First-principles data

nitrogen incorporated in place of oxygen in an amorphous In-Zn-O network (In-to-Zn ratio of 2 to 1), O site, original bond lengths 1.98 Å (Zn) and 2.12, 2.12, 2.59 Å (In)
functional: r²SCAN
remark: a learned potential made the glass; not checked against measurements, and a related check on crystals missed; a single hole may be bound too weakly; one site in one model; in a larger cell the conduction band may take its electrons
(0/-) charge transition level below the CBM: 0.18 eV
(0/-) charge transition level above the VBM: 0.71 eV

interstitial hydrogen in amorphous indium gallium zinc oxide (In:Ga:Zn = 1:1:4), mean value over the sites
functional: HSE06 (relaxed in HSE06)
remark: a learned potential made the glass; not checked against measurements; the RPA puts such levels lower in energy; some of its traps are shallow in r2SCAN, and may ionise in a larger cell
(+/-) charge transition level below the CBM: -0.56 eV
depth of the ε(+1/-1) transition level below the CBM, after any downhill hop at each charge: -0.58 eV